- BaMg2SbBi (Cm): B1WC calculated energy band gap 1.38 eV